{"compound": "otherwise H-terminated Si(001)-(2×1)", "system": "reaction Cl* + H* → HCl(g) (recombinative desorption; both atoms leave one Si atom) with both atoms from the first of two neighbouring top atoms that aren't dimerised (SiH-Cl and GeH-H), 2.36 nm² cell", "method": "RPBE//r2SCAN+rVV10", "remark": "not checked against measurements", "energy change of reaction, final state = separated products [eV]": 1.70, "reaction energy, final state = products on the surface before desorption [eV]": 1.59, "ΔE_des of the gaseous product [eV]": 0.12}
{"compound": "clean Mo(110)", "system": "H2O adsorbed on a full inhibitor layer of trimethoxy(propyl)silane (bound by Si(nPr)(OMe)3 → SiC5H13O2* + CH2O* + ½ H2; 2.0 per nm²), 1.54 nm² cell", "method": "r2SCAN+rVV10", "Δμ per cell on adsorption (positive for positive end outward) [e Å]": 0.12, "work-function shift on adsorption [eV]": -0.15, "adsorption-energy ZPE correction [eV]": 0.10, "entropy of adsorption in the harmonic approximation at 250 °C and 1 bar [J/(mol K)]": -152}
{"compound": "amorphous SiO2 with 4.1 OH per nm²", "system": "etch step (*O)3SiCl + HCl(g) → (*O)2SiCl2 + *OH (HCl breaking the Si-O back bond), at the Si that starts bonded to O at 1.61, O at 1.62, O at 1.64 and Cl at 2.04 Å, whose 1.64 Å bond breaks, 1.45 nm² cell", "method": "r2SCAN+rVV10", "remark": "one patch of a glass that a learned potential made; one site of one small amorphous model; the reference surface relaxed to a lower form; the surface is metastable, as it has a lower form", "vibrational zero-point correction to ΔE‡ with respect to the pre-reaction adsorption complex [eV]": 0.02, "zero-point correction to the barrier measured from the separated reactants [eV]": 0.08, "change in zero-point energy upon adsorption, before reaction [eV]": 0.05, "ΔE_ZPE for forming the product from the separated reactants [eV]": 0.12}
{"compound": "hydroxylated m-HfO₂(001) (7.6 μ-OH per nm²)", "system": "band of the Hf-Cl stretch of Cl bonded to two Hf (mixed with the skeletal bend at Hf bonded to Cl and six O; one mode per cell) at the reacting site after the step O-H* + HfCl4 → O-HfCl3* + HCl, 1.1 nm² cell", "method": "GGA-PBEsol", "remark": "such values missed their lab check in r2SCAN+rVV10; the product may have lower forms; less sure, as it couples to atoms that were held", "harmonic vibrational frequency [cm⁻¹]": 311}
{"compound": "clean Ru(0001)", "system": "reaction C4H9S* → C4H8 + SH* at a full inhibitor layer of butanethiol (bound by BuSH → C4H9S* + ½ H2; 5.7 per nm²), 1.57 nm² cell", "method": "RPBE//r2SCAN+rVV10", "remark": "r2SCAN+rVV10 missed its lab check on layers' densities and losses; a lower path may exist", "ΔE‡ [eV]": 1.53}
{"compound": "the fcc Cu(111) / 2 atomic planes of bcc W(110) / fcc Cu(111) junction", "system": "listed from the bottom up, matched at 9:7:9 surface cells, strained by up to 1.7%, each crystal's close-packed rows turned from the last one's by 7° then 7°, the two leads aligned", "method": "PBEsol + Landauer transport", "remark": "the same calculation in r2SCAN missed its lab check on sharp joins of pure metals; an idealized interface", "resistance-area product [fΩ m²]": 0.733, "average probability of electron reflection [%]": 44.9, "area-normalised Landauer conductance, G/A [×10¹⁵ S/m²]": 0.6131}
{"compound": "the gas-phase ion-pair formation e⁻ + NbH → Nb⁺ + H⁻ + e⁻", "method": "r2SCAN-D4//ωB97X-D3(BJ)", "remark": "not checked against measurements; an atom's spin-orbit lowering may be too small", "reaction threshold energy from thermochemistry at 0 K [eV]": 9.00}
{"compound": "the reaction SiH3SiH2SiH2* → SiH3SiH2* + SiH2* on Co/Si-terminated CoSi(100)", "method": "optB88-vdW//rev-vdW-DF2", "remark": "not checked against measurements; an adsorbate has partly split", "reaction energy for separately adsorbed reactants and products [eV]": 0.09}
{"compound": "ordered Hf₀.₅Zr₀.₅O₂", "space_group": "Pc, No. 7", "system": "H interstitial defect next to a H interstitial defect, polar orthorhombic phase, Hf and Zr in alternate (001) planes, charge -1, spin 1/2, about C1 symmetry, nucleus: Zr with 1 H at 2.10 Å and 7 O at 2.10 to 2.37 Å, with the most spin", "method": "r2SCAN on HSE06 geometries", "remark": "hardly checked against measurements for such a metal; this charge is never the stable one; much of the isotropic part may be the PAW potential's error; the isotropic part is numerically unsure by about 3 MHz; the orbital term is left out, and may be large; the isotropic part lacks core polarization; in a test radical the isotropic part was over 25% off the all-electron value", "isotropic component of the ⁹¹Zr hyperfine tensor [MHz]": 23.8}
{"compound": "TiSi2", "space_group": "Fddd", "system": "Ag on Si's site, rich limits set by the pure elements or spontaneous vacancies, ignoring other compounds", "method": "PBEsol on r2SCAN geometries", "remark": "not checked against measurements", "dissolution energy of Ag from bulk Ag (Ti-rich) [eV]": 1.45, "dissolution energy of Ag from bulk Ag (Si-rich) [eV]": 2.46}
{"compound": "low-density amorphous structure of InGaZnO₄ at 5.53 grams per cubic centimetre", "system": "H atom (of a hydroxyl; nearest O at 0.996 and 1.70 Å; its O has Ga at 1.91 Å (which has 4 O), Zn at 2.01 Å (4 O), In at 2.41 Å (6 O)) at interstitial H (charge +1; as a hydroxyl; nearest metals Zn at 2.4 Å, Ga at 2.5 Å, Ga at 2.5 Å, In at 2.6 Å and In at 3.0 Å)", "method": "HSE06 on r2SCAN geometries", "remark": "such values missed their lab check, which had only other elements; a learned potential made the glass", "²H quadrupole coupling C_Q (eQV_zz/h) [MHz]": 0.199, "ηQ": 0.13}
{"compound": "the gas-phase reaction [AlMe2(NEt2)]2 → 2 AlMe2(NEt2)", "method": "a collision-limit estimate on ωB97M(2)//PBE0-D3(BJ)", "remark": "not checked against measurements", "log10 of an upper bound on the high-pressure rate constant in s⁻¹ at 200 °C": -3.0, "log10 of an upper bound on the high-pressure rate constant in s⁻¹ at 300 °C": 1.1, "log10 of an upper bound on the high-pressure rate constant in s⁻¹ at 400 °C": 3.9}
{"compound": "hydroxylated hexagonal La2O3(0001), with 10.0 OH per nm²", "system": "surface O atom (bonded to 2 La, and to Hf of the adsorbate; 0.2 Å below the adsorbate-free surface's top heavy atom; one of 2 alike) beside the adsorbed product of the step O-H* + O-Hf(NEtMe)3* → (O)2Hf(NEtMe)2* + HNEtMe (earlier: Hf(NEtMe)4 binds at O-H and loses NEtMe as HNEtMe), coverage 0.83 per nm²", "method": "PBEsol ΔSCF on r2SCAN+rVV10 geometries", "remark": "its lab check passed, but had no case like this; one of several forms of this termination; the surface is metastable, as it has a lower form; the substrate's O line converged slowly; the product may have lower forms; a little less sure, as it converged slowly", "oxygen 1s core-electron binding energy shift (ΔCEBE) from the same level in the substrate [eV]": 0.35}
{"compound": "oxygen vacancy (V_O) in amorphous indium gallium zinc oxide with In:Ga:Zn = 2:1:2", "system": "mean over sites, Fermi level at the conduction band minimum, against ½O2", "method": "HISS", "remark": "a learned potential made the glass; not checked against measurements; some of its traps are shallow in r2SCAN, and may ionise in a larger cell", "formation energy of the defect in the 0 charge state [eV]": 3.90}
{"compound": "aqueous-phase Si–N bond cleavage by H2O in the silicon nitride model cluster Si(NH₂)₂(OH)-N(SiH₃)₂", "system": "3 further explicit waters, in pure water, associative path", "method": "ωB97M-V/SMD//B3LYP-D4", "remark": "this method missed its lab check", "G(reactant complex) − G(separated reactants) at 25 °C [kJ mol⁻¹]": 14.1, "G(TS1) − ΣG(isolated reactants) at 25 °C (Si–O bond formation and 2 H transfers) [kJ mol⁻¹]": 60.3, "Gibbs energy of the addition intermediate at 25 °C measured from the isolated reactants [kJ mol⁻¹]": 6.5, "Gibbs free energy ΔG at 25 °C of the second transition state, involving cleavage of the Si–N bond and 2 hydrogen transfers, referenced to infinitely separated reactants [kJ mol⁻¹]": 58.8, "Gibbs energy ΔG of the post-reactive complex relative to the reactants at infinite separation (25 °C) [kJ mol⁻¹]": -38.7}
{"compound": "the gas-phase reaction GaMe2(NiPr2) → GaMe2(NHiPr) + propene", "method": "transition-state theory on r2SCAN-D4//PBE0-D3(BJ)", "remark": "not checked against measurements", "log10 k_uni (s⁻¹) in the high-pressure limit at 200 °C": -15.7, "log10 k_uni (s⁻¹) in the high-pressure limit at 300 °C": -10.6, "log10 k_uni (s⁻¹) in the high-pressure limit at 400 °C": -7.0}